Calculated properties

orthorhombic ordered Cd0.5Hg0.5S0.25Se0.25Te0.5 (Cmm2, No. 35) was studied in DFT (PBEsol), where its calculated bandgap equals 0.00 eV.
ZnCdAl2Br8 (P1) (on the lattice of ZnCdAl2Cl8) was studied in rVV10, where its calculated direct gap Eg,dir equals 2.858 eV.
Within HSE06 hybrid DFT, CaAg2Sn3 (P6/mmm) is found to have an atomic volume of 25.8 Å³/atom.
orthorhombic Hf1 Nb5 Pd2 (Immm, No. 71) (-1% biaxial strain in the (100) plane) was studied in DFT (PBEsol), where its atomic volume equals 17.0 Å³/atom.
hexagonal Hf1 N3 Zr2 (P-6m2, No. 187) was studied in PET-MAD-S 1.6 (machine-learned potential) (remark: without LO-TO splitting), where its highest-frequency Γ mode without LO–TO splitting equals 641 1/cm.
cubic Al1 Cs1 H6 Na1 Rb1 (F-43m, No. 216) (+0.5% biaxial strain in the (001) plane) was studied in AM05, where its atomic volume equals 15.1 Å³/atom.
monoclinic Ag3 Nb1 S2 Se1 Te1 (Cm, No. 8) (-1% biaxial strain in the (001) plane) was studied in SevenNet-0 (machine-learned potential), where its atomic volume equals 29.6 Å³/atom.
AuGaTe2 (I-42d) was studied in HSE06 hybrid DFT, where its atomic volume equals 29.9 Å³/atom.
Within DFT-LDA, orthorhombic Ni2 Sc1 Zr1 (Amm2, No. 38) is found to have a D(E) averaged from about 0.2 eV below to about 0.2 eV above EF of 0.734 states/eV per atom and a Fermi velocity averaged over the Fermi surface of 3.188 10⁵ m/s.
Within Hartree-Fock, orthorhombic Ca2 Ga2 O5 (Ima2, No. 46) is found to have a calculated bandgap of 12.46 eV.
tetragonal ordered In0.4Al0.6As (I-4m2, No. 119) (at 3 GPa) was studied in PET-MAD-S 1.6 (machine-learned potential) (remark: without LO-TO splitting), where its highest-frequency Γ mode without LO–TO splitting equals 394 1/cm.
Within r2SCAN meta-GGA, rhombohedral Cl2 H1 Tl1 (R-3m, No. 166) is found to have a ΔEf of -0.85 eV/atom.
orthorhombic Ge2 Nb1 Si2 W1 (Cmmm, No. 65) was studied in HSE06 hybrid DFT, where its D(E) averaged from about 0.2 eV below to about 0.2 eV above EF equals 0.213 states/eV per atom.
Within rVV10, trigonal ordered W0.5Mo0.5S1.75Se0.25 (P3m1, No. 156) is found to have an atomic volume of 18.9 Å³/atom.
Within r2SCAN meta-GGA, tetragonal ordered La2Si0.5Ge0.5S (I-4m2, No. 119) is found to have a mass density of 5.286 g cm⁻³, a mean distance to the closest neighbouring atom of 3.040 Å, a cell parameter a of 6.080 Å, a c-axis length of 12.25 Å and an average of the 6 shortest interatomic distances from the La site of 3.047 Å.
tetragonal Ba1 F8 Pb2 Ra1 (P4/mmm, No. 123) was studied in r2SCAN meta-GGA, where its effective mass of electrons equals 0.52 m_e.